First-principles data

crystal & system & method & remark & result \\
\hline
a-In–Ga–Zn–O with cation ratio In:Ga:Zn = 1:4:1 & O atom (bonded to 2 In and 2 Ga; 2.70 Å from the defect) at an O vacancy holding one H (charge -1; as H on metal; the missing O was bonded to 1 In and 3 Ga; nearest metals Ga at 1.8 Å, Ga at 2.0 Å, In at 2.5 Å, Ga at 2.5 Å and Ga at 3.1 Å) & LAK on r2SCAN geometries & such values missed their lab check; a learned potential made the glass; metals trap two of the electrons, and in HSE06 such forms are almost never as stable as charge +1 & ¹⁷O quadrupole coupling constant (C_Q) -2.63 MHz \\
a-In-Ga-O (cation ratio In:Ga = 1:5) & O atom (bonded to 3 Ga; 3.04 Å from the defect) at an O vacancy (charge +2; the missing O was bonded to 4 Ga; nearest metals Ga at 2.1 Å, Ga at 2.3 Å, Ga at 2.4 Å, Ga at 2.7 Å and Ga at 3.1 Å) & LAK on r2SCAN geometries & such values missed their lab check; a learned potential made the glass; includes a lasting rearrangement of the glass & ¹⁷O quadrupole coupling constant (C_Q) 5.17 MHz \\
amorphous form of Ga2O3 & O atom (bonded to 3 Ga; 3.63 Å from the defect) at an O vacancy with one H 2.5 Å away (charge -1; as H on metal; the missing O was bonded to 3 Ga; the metals nearest to the vacant site are Ga at 1.1 Å, Ga at 1.6 Å, Ga at 2.5 Å, Ga at 3.1 Å and Ga at 3.4 Å) & r2SCAN meta-GGA & such values missed their lab check; a learned potential made the glass; metals trap two of the electrons & ¹⁷O quadrupole coupling constant (C_Q) 4.25 MHz; η_Q 0.52 \\
amorphous In-Ga oxide (In:Ga = 2:1) & O atom (bonded to 2 In and 1 Ga; to 3 In and 1 Ga without the defect; 3.52 Å from the defect) at interstitial H (charge -1; as a hydroxyl; nearest metals Ga at 2.3 Å, In at 2.4 Å, In at 2.5 Å, In at 2.7 Å and In at 2.8 Å) & r2SCAN meta-GGA & such values missed their lab check; a learned potential made the glass; it may ionize in a larger cell; metals trap two of the electrons, and in HSE06 such forms are almost never as stable as charge +1 & ¹⁷O quadrupole coupling constant (C_Q) 4.87 MHz; η_Q 0.62 \\
a-In–Ga–Zn–O with cation ratio In:Ga:Zn = 3:1:1 & O atom (bonded to 3 In and 1 Ga; 3.59 Å from the defect) at an O vacancy holding two H (charge +2; as one H on metal and a hydroxyl; the missing O was bonded to 4 In; nearest metals In at 2.1 Å, In at 2.5 Å, In at 2.6 Å, In at 3.1 Å and In at 3.7 Å) & HSE06 on r2SCAN geometries & such values missed their lab check; a learned potential made the glass & ¹⁷O quadrupole coupling constant (C_Q) 2.50 MHz \\
amorphous In-Ga-Zn oxide (In:Ga:Zn = 3:2:1) & O atom (bonded to 1 In and 2 Ga; 2.91 Å from the defect) at interstitial H (charge -1; as a hydroxyl; nearest metals In at 2.6 Å, Zn at 2.6 Å, In at 2.7 Å, Ga at 2.8 Å and Ga at 3.0 Å) & HSE06 on r2SCAN geometries & such values missed their lab check; a learned potential made the glass; it may ionize in a larger cell; metals trap two of the electrons, and in HSE06 such forms are almost never as stable as charge +1 & ¹⁷O quadrupole coupling constant (C_Q) 4.56 MHz \\
amorphous In-Ga-Zn oxide (In:Ga:Zn = 2:3:1) & O atom (bonded to 1 In and 2 Ga at 1.85 to 2.14 Å), defect-free, quenched sample 7 & HSE06 on r2SCAN geometries & such values missed their lab check; a learned potential made the glass & ¹⁷O quadrupole coupling constant (C_Q) 5.71 MHz \\
amorphous In-Ga-Zn oxide (In:Ga:Zn = 1:3:6) & O atom (of a hydroxyl; neighbours Zn at 1.97 Å (which has 4 O), Zn at 2.07 Å (4 O), In at 2.34 Å (6 O); H at 0.993 Å; 0.99 Å from the defect) at interstitial H (charge +1; as a hydroxyl; nearest metals Zn at 2.3 Å, Zn at 2.4 Å, Zn at 2.5 Å, Zn at 2.6 Å and In at 2.8 Å) & r2SCAN meta-GGA & such values missed their lab check; a learned potential made the glass; includes a lasting rearrangement of the glass & ¹⁷O quadrupole coupling constant (C_Q) -4.14 MHz; η_Q 0.33 \\
a-In-Ga-O (cation ratio In:Ga = 1:2) & O atom (bonded to 1 In and 2 Ga at 1.84 to 2.15 Å) (the lower in coupling of 2 such), defect-free, quenched sample 7 & HSE06 on r2SCAN geometries & such values missed their lab check; a learned potential made the glass & ¹⁷O quadrupole coupling constant (C_Q) 5.14 MHz \\
amorphous form of In2O3 & O atom (bonded to 4 In; 3.36 Å from the defect) at an O vacancy (charge 0; the missing O was bonded to 4 In; nearest metals In at 2.0 Å, In at 2.1 Å, In at 2.3 Å, In at 2.8 Å and In at 3.4 Å) & r2SCAN meta-GGA & such values missed their lab check; a learned potential made the glass; the structure isn't a minimum in HSE06; it may ionize in a larger cell & ¹⁷O quadrupole coupling constant (C_Q) -1.52 MHz; η_Q 0.86 \\
low-density amorphous structure of InGaZnO4 at 5.53 grams per cubic centimetre & O atom (bonded to 1 In and 3 Zn; 3.71 Å from the defect) at interstitial H (charge +1; as a hydroxyl; nearest metals Zn at 2.4 Å, Ga at 2.7 Å, Zn at 2.8 Å, Ga at 2.8 Å and Zn at 2.9 Å) & LAK on r2SCAN geometries & such values missed their lab check; a learned potential made the glass & ¹⁷O quadrupole coupling constant (C_Q) 2.76 MHz \\
a-Ga-Zn-O (cation ratio Ga:Zn = 5:1) & O atom (bonded to 1 Ga and 2 Zn at 1.82 to 2.01 Å), defect-free, quenched sample 6 & HSE06 on r2SCAN geometries & such values missed their lab check; a learned potential made the glass & ¹⁷O quadrupole coupling constant (C_Q) 5.60 MHz \\
a-In–Ga–Zn–O with cation ratio In:Ga:Zn = 2:1:3 & O atom (bonded to 1 Ga and 3 Zn; 2.92 Å from the defect) at interstitial H (charge +1; as a hydroxyl; nearest metals Ga at 2.4 Å, Zn at 2.6 Å, Zn at 2.7 Å, In at 2.7 Å and Ga at 3.0 Å) & LAK on r2SCAN geometries & such values missed their lab check; a learned potential made the glass; the sign means little, as η is near 1 & ¹⁷O quadrupole coupling constant (C_Q) 1.95 MHz \\
a-Ga-Zn-O (cation ratio Ga:Zn = 1:1) & O atom (neighbours Zn at 1.89 Å (which has 3 O), Zn at 1.91 Å (3 O), Zn at 1.95 Å (4 O), Zn at 2.13 Å (4 O); 2.73 Å from the defect) at an O vacancy (charge +2; the missing O was bonded to 1 Ga and 2 Zn; nearest metals Ga at 2.3 Å, Zn at 2.4 Å, Zn at 2.9 Å, Ga at 2.9 Å and Ga at 3.1 Å) & LAK on r2SCAN geometries & such values missed their lab check; a learned potential made the glass; the sign means little, as η is near 1 & ¹⁷O quadrupole coupling constant (C_Q) 2.23 MHz; η_Q 0.93 \\
a-Ga-Zn-O (cation ratio Ga:Zn = 2:1) & O atom (bonded to 2 Ga and 1 Zn at 1.85 to 1.94 Å), defect-free, quenched sample 3 & r2SCAN meta-GGA & such values missed their lab check; a learned potential made the glass & ¹⁷O quadrupole coupling constant (C_Q) 5.66 MHz; η_Q 0.13 \\
a-In-Zn-O (cation ratio In:Zn = 1:2) & O atom (bonded to 2 In and 2 Zn; 2.85 Å from the defect) at interstitial H (charge +1; as a hydroxyl; nearest metals Zn at 2.4 Å, Zn at 2.5 Å, In at 2.7 Å, In at 2.7 Å and Zn at 3.0 Å) & HSE06 on r2SCAN geometries & such values missed their lab check; a learned potential made the glass & ¹⁷O quadrupole coupling constant (C_Q) 2.72 MHz \\